Computed values

Task: estimate the HSE06+D3(BJ) result for an S vacancy decorated with 2 H atoms in the interfacial region of amorphous HfO2 on monolayer MoS2 (defect depth 1.5 Å from interface 1, host monolayer MoS2) (remark: one site in one model; the passivant doesn't stay bonded at the defect; its depth differs with its charge; a broken-symmetry spin state; this method missed its lab check).
Answer: (+2/+1) charge transition level above the VBM of monolayer MoS2 1.25 eV